(10-10) surface of AlN with one NH2 group bonded to each outermost aluminum and one hydrogen atom to each outermost nitrogen, band of the N-H stretch of weakly hydrogen-bonded NH bonded to Al and Hf (one mode per cell) at the reacting site after the step N-H* + Hf(NMe2)4 → N-Hf(NMe2)3* + HNMe2, cell area 0.9 nm² / rev-vdW-DF2 (remark: the product may have lower forms) / average length of the bonds undergoing the stretching vibration 1.033 Å
OH-terminated α-cristobalite SiO2(101) with 4.9 single Si-OH groups per nm², band of the O-H stretch of weakly hydrogen-bonded OH bonded to Si (the higher in wavenumber of 2 such; 2 modes per cell) at the reacting site before the step O-SiMe3* + SiCl4 → O-SiCl3* + SiMe3Cl (earlier: SiMe3(NMe2) binds at O-H and loses NMe2 as HNMe2), cell area 1.6 nm² / HSE06-D3(BJ) / average length of the bonds undergoing the stretching vibration 0.961 Å
Ru(0001) + 1/4 ML O (hcp hollows, 2×2), band of the C-C stretch of CH bonded to two C and Ru (mixed with the bend of CH bonded to two C and Ru; skeletal bend at Ru bonded to two C and 9 Ru; the 4th highest in wavenumber of 4 such; one mode per cell) at the reacting site after the step RuCp2 → Ru(C5H5)* + C5H5*, cell area 1.0 nm² / rev-vdW-DF2 (remark: another conformer than in r2SCAN+rVV10; the product may have lower forms) / average length of the bonds undergoing the stretching vibration 1.463 Å
hydroxylated monoclinic HfO2(-111), with 2.3 terminal OH and 2.3 bridging OH per nm², band of the Hf-O stretch of OH bonded to two Hf (one mode per cell) at the reacting site after the step O-MoF5* + H2O → O-MoF4(OH)* + HF (earlier: MoF6 binds at O-H and loses F as HF), 1.3 nm² cell / rev-vdW-DF2 (remark: other bonds also changed, which the equation doesn't show; the product may have lower forms) / average length of the bonds undergoing the stretching vibration 2.110 Å